First-principles data

| compound | space group | method | result |
|---|---|---|---|
| LiGaSe$_2$O$_6$ | I$\bar{4}$2d, tetragonal | r2SCAN | mean Bader charge (Li) 0.91 e; mean Bader charge (Ga) 2.07 e; mean Bader charge (Se) 2.09 e; mean Bader charge (O) -1.19 e |
| Zr$_2$Cs$_3$Cl$_9$ | P6$_3$/mmc, hexagonal | r2SCAN+rVV10 | volume 29.9 Å³ per atom |
| SrCa6Mg6 | Immm | r2SCAN | width of hyperbolic range 0.00 eV; mean interband ε2 from 800 to 2500 nm 23 |
| FrTlS | Pnma | r2SCAN+rVV10 shifted to the HSE06 gap | refractive index at long wavelengths 2.37; electronic permittivity 5.59; refractive index at 589 nm 2.57; birefringence at long wavelengths 0.050; birefringence at 589 nm 0.054; onset of direct absorption at 1 per μm 2.89 eV |
| AgSb$_3$ | R$\bar{3}$m, rhombohedral | r2SCAN+rVV10 | unscreened plasma energy of free electrons 7.86 eV; least unscreened plasma energy over polarisations 7.57 eV; plasmonic quality −ε1/ε2 at 633 nm 1.1; sunlight absorbed by an opaque piece 18 %; daylight through a 10 nm film 13 %; mean interband ε2 from 800 to 2500 nm 57 |
| Ni3RhSi4 | Pm | r2SCAN | interband ε2 (3 eV) 14; interband ε2 (5 eV) 13 |
| Y6SiP2Se3 | C2/m | r2SCAN | interband ε2 (3 eV) 6.7; interband ε2 (5 eV) 7.1 |
| Fe$_3$Sr$_5$F$_{19}$ | Cc, monoclinic | r2SCAN+U | electron density of states mass 26 m_e; effective density of conduction states at 300 K 3.3e+21 per cm³; distance to the next conduction band of its spin 0.02 eV; hole density of states mass 17 m_e; effective density of valence states at 300 K 1.8e+21 per cm³; distance to the next valence band of its spin 0.02 eV |
| Cd$_2$Si$_2$As$_3$P | C2, monoclinic | r2SCAN | elastic constant (C11) 117 GPa; elastic constant (C12) 56.0 GPa; elastic constant (C13) 38.3 GPa; elastic constant (C22) 111 GPa; elastic constant (C23) 53.1 GPa; elastic constant (C33) 124 GPa |
| SnMgGeCl$_6$ | P4$_2$nm, tetragonal | r2SCAN+rVV10 | computed band gap 2.92 eV |
| PdBrCl | P2$_1$/c, monoclinic | r2SCAN+rVV10 | electrons per atom (filled shells, Pd 4d) 8.8; band centre from the valence band top (filled shells, Pd 4d) -1.96 eV; electrons per atom (filled shells, Br 4p) 5.2; band centre from the valence band top (filled shells, Br 4p) -2.92 eV; electrons per atom (filled shells, Cl 3p) 5.3; band centre from the valence band top (filled shells, Cl 3p) -3.26 eV |
| Y3Mg2Ag | P4/mmm | r2SCAN | bulk modulus 50 GPa |
| Pd$_6$CrMg | P4/mmm, tetragonal | r2SCAN | volume 14.9 Å³ per atom |
| Ag3MnO4 | C2/c | r2SCAN+U | magnetisation 0.20 T |
| Mg3GeN | Pm-3m | r2SCAN | hydrostatic bulk modulus 86.9 GPa |
| NbNaSe$_2$ | P6$_3$/mmc, hexagonal | r2SCAN | electron density of states mass 2.1 m_e; effective density of conduction states at 300 K 7.6e+19 per cm³; distance to the next conduction band 0.54 eV; hole mass 0.74 m_e; hole density of states mass 0.75 m_e; effective density of valence states at 300 K 1.6e+19 per cm³ |
| Rh$_2$SiBi | Pmc2$_1$, orthorhombic | r2SCAN | mean interband ε2 from 800 to 2500 nm 25 |
| PaYCs$_2$Se$_4$ | P2/m, monoclinic | r2SCAN+rVV10 | electrons per atom (filled shells, Se 4p) 4.8; band centre from the Fermi level (filled shells, Se 4p) -3.80 eV |
| PuRbF$_5$ | P$\bar{1}$, triclinic | r2SCAN+U | net moment 0.57 μB per atom |
| La2NiPt3Ga4 | P-4m2 | r2SCAN | reflectance (450 nm) 48 %; reflectance (550 nm) 54 %; reflectance (633 nm) 56 %; reflectance (650 nm) 57 % |
| Rh9IrZn2 | P4/mmm | r2SCAN | unscreened plasma energy of free electrons 4.84 eV; least unscreened plasma energy over polarisations 3.84 eV; lowest plasmon 22.29 eV; plasmonic quality −ε1/ε2 at 633 nm 0.91; sunlight absorbed by an opaque piece 22 %; daylight through a 10 nm film 13 % |
| NpPtBa$_2$O$_6$ | C2/m, monoclinic | r2SCAN | energy above hull 36 meV/atom; cohesive energy 5.80 eV/atom; density 8.18 g/cm³; formation energy with spin-orbit coupling -2.717 eV/atom |
| CsAuTe3 | C2/c | r2SCAN+rVV10 | gap slope with pressure -158 meV/GPa; computed gap slope with log volume 2.75 eV; hydrostatic bulk modulus 17.4 GPa |
| Rb2MnI2Cl4 | I4/mmm | HSE06 | computed band gap 0.66 eV |